Computed values

Task: estimate the r²SCAN+rVV10 result for SeSi in Pnma.
Answer: E_form 0.03 eV atom⁻¹

Task: estimate the r²SCAN+rVV10 result for LuO9Sb3 in Cc.
Answer: E_form -1.82 eV atom⁻¹

Task: estimate the r2SCAN meta-GGA result for AlBi3O11Sb2 in Pc.
Answer: E_form -1.75 eV atom⁻¹

Task: estimate the r2SCAN meta-GGA result for χ-Co3W.
Answer: E_form 0.09 eV atom⁻¹

Task: estimate the r²SCAN+rVV10 result for CdGeRb2Te4 in I-42m.
Answer: E_form -0.73 eV atom⁻¹

Task: estimate the r2SCAN meta-GGA result for Co2Si3 in Pcca.
Answer: E_form -0.19 eV atom⁻¹

Task: estimate the r²SCAN+rVV10 result for Ba11Cd6Sb12 in C2/m.
Answer: E_form -1.04 eV atom⁻¹

Task: estimate the r2SCAN meta-GGA result for ZrMnB4 in Pbam.
Answer: E_form -0.70 eV atom⁻¹

Task: estimate the r2SCAN meta-GGA result for vuorelainenite (MnO4V2).
Answer: E_form -2.48 eV atom⁻¹

Q: What does r²SCAN+rVV10 give for InSnAs in Imm2?
A: The E_form is -0.18 eV atom⁻¹.

Task: estimate the r2SCAN meta-GGA result for GeI3Rb in Pm-3m.
Answer: E_form -0.86 eV atom⁻¹

Q: What does LAK give for LiP3Si2 in Cmc2_1?
A: The E_form is -0.39 eV atom⁻¹.

Q: What does r2SCAN meta-GGA give for ordered Zr0.5Ti0.5Si in Pmn2_1?
A: The E_form is -0.87 eV atom⁻¹.

Q: What does r2SCAN meta-GGA give for PdSn in Pm-3m?
A: The E_form is -0.29 eV atom⁻¹.

Q: What does r2SCAN meta-GGA give for Ge2Os in C2/m?
A: The E_form is -0.06 eV atom⁻¹.

Q: What does r2SCAN meta-GGA give for TiMn2B4 in Immm?
A: The E_form is -0.71 eV atom⁻¹.

Q: What does r²SCAN+rVV10 give for KS3Sn in P-1?
A: The E_form is -0.82 eV atom⁻¹.

Task: estimate the r2SCAN meta-GGA result for Al3CNNa4O13Si3 in Ccc2.
Answer: E_form -2.67 eV atom⁻¹

Q: What does r²SCAN+rVV10 give for CrTeCl in P3m1?
A: The E_form is -0.94 eV atom⁻¹.

Q: What does r2SCAN meta-GGA give for Fe2N in P-1?
A: The E_form is -0.02 eV atom⁻¹.
In the lab, Fe2N (phase not stated) shows a formation enthalpy of -3.8 kJ/mol (298 K).

Task: estimate the r2SCAN meta-GGA result for K3PtH5 in P4/mbm.
Answer: E_form -0.44 eV atom⁻¹

Q: What does r²SCAN+U give for MgNi4O8 in R-3m?
A: The E_form is -1.19 eV atom⁻¹.

Task: estimate the r2SCAN meta-GGA result for Dy3FeSi2 in Pnma.
Answer: E_form -0.61 eV atom⁻¹

Q: What does r2SCAN meta-GGA give for Mn3Pd7 in C2/m?
A: The E_form is -0.41 eV atom⁻¹.